Q: What does LAK on r²SCAN geometries give for an In atom (with a share of the trapped electrons; neighbours O at 2.16, 2.19 and 2.23 Å; nearest metal Zn at 2.62 Å; 1.71 Å from the defect) at an O vacancy holding one H (charge -1; as H on metal; the missing O was bonded to 1 In, 1 Ga and 1 Zn; nearest metals In at 1.7 Å, Zn at 1.8 Å, Ga at 2.3 Å, In at 3.7 Å and In at 4.2 Å) in low-density a-InGaZnO4 model with ρ = 4.75 g·cm⁻³ (remark: such values missed their lab check, which had only other elements; a learned potential made the glass; metals trap two of the electrons, and in HSE06 such forms are almost never as stable as charge +1)?
A: The ¹¹⁵In NMR quadrupolar coupling parameter C_Q is -421 MHz and the electric field gradient asymmetry parameter is 0.57.